| compound | space group | system | functional | remark | result |
|---|---|---|---|---|---|
| MgZnS2 | P3m1 | - | PBE | - | hole mass (harmonic mean over directions) 0.513 m_e |
| K2PtC2 | P-3m1 | - | PBEsol | doubtful | hole mass (harmonic mean over directions) 0.462 m_e |
| Sn4TeSeS6 | C2 | superlattice with a 1 + 1 repeat | r2SCAN | doubtful | hole mass (harmonic mean over directions) 2.139 m_e |
| Ge4SSe3 | Pm | - | LDA | - | hole mass (harmonic mean over directions) 0.528 m_e |
| Mg3S2Se | R3 | - | PBEsol | - | hole mass (harmonic mean over directions) 0.678 m_e |
| Sn2SiGeC4 | P3m1 | superlattice with a 1 + 1 repeat | PBEsol+D3(BJ) | - | hole mass (harmonic mean over directions) 0.388 m_e |
| KLaHfTiO6 | Pm | superlattice with a 1 + 1 repeat | PBEsol | doubtful | hole mass (harmonic mean over directions) 1.401 m_e |
| NaAgCl2 | Pmmm | 3 + 3 superlattice | r2SCAN | doubtful | hole mass (harmonic mean over directions) 1.175 m_e |
| K4BrClI2 | P21/m | superlattice with a 2 + 2 repeat | LDA | - | hole mass (harmonic mean over directions) 0.977 m_e |
| AlGa2P3 | P3m1 | - | PBEsol | - | hole mass (harmonic mean over directions) 0.243 m_e |
| CdZnSeS | P-4m2 | superlattice with a 4 + 4 repeat | PBEsol | - | hole mass (harmonic mean over directions) 0.295 m_e |
| Ba2ZrTiO6 | P4/mmm | superlattice with a 1 + 1 repeat | GLLB-SC | doubtful | hole mass (harmonic mean over directions) 1.506 m_e |
| Cd4S2TeSe | Pm | 1 + 1 superlattice | WC | doubtful: the gap is so narrow that the bands may be inverted | hole mass (harmonic mean over directions) 0.145 m_e |
| MgZnCd2Te4 | P-4m2 | superlattice with a 1 + 1 repeat | PBE | - | hole mass (harmonic mean over directions) 0.230 m_e |
| Zn2Cd2S2TeSe | Fmm2 | superlattice with a 1 + 1 repeat | PBE | - | hole mass (harmonic mean over directions) 0.206 m_e |
| Mo2S2TeSe | R3m | superlattice with a 1 + 1 repeat | PBE+D3(BJ) | - | hole mass (harmonic mean over directions) 0.877 m_e; shear modulus (Hill average) 41.91 GPa; Young's modulus (Hill average) 101.9 GPa; elastic constant C11 196.0 GPa; elastic constant C12 45.34 GPa; elastic constant C13 18.86 GPa |
| Ge2SeS | Pmc21 | - | LDA | - | hole mass (harmonic mean over directions) 0.433 m_e |
| ScAlO3 | Pm-3m | - | r2SCAN | - | hole mass (harmonic mean over directions) 0.657 m_e |
| rock-salt SrSe | Fm-3m | - | AM05 | - | hole mass (harmonic mean over directions) 0.420 m_e |
| ZrTiCl8 | P-1 | 2 + 2 superlattice | vdW-DF-cx | doubtful | hole mass (harmonic mean over directions) 1.721 m_e |
| AlIn2GaN4 | Pm | superlattice with a 2 + 2 repeat | r2SCAN | - | hole mass (harmonic mean over directions) 0.351 m_e |
| InMgSiN3 | Cc | - | r2SCAN+D4 | - | hole mass (harmonic mean over directions) 1.018 m_e |
| In3AlAs2P2 | Amm2 | 1 + 1 superlattice | r2SCAN+D4 | - | hole mass (harmonic mean over directions) 0.156 m_e |
| GdScO3 | P-3m1 | superlattice with a 2 + 2 repeat | PBE | - | hole mass (harmonic mean over directions) 1.187 m_e; largest spin moment on one atom 6.741 μB |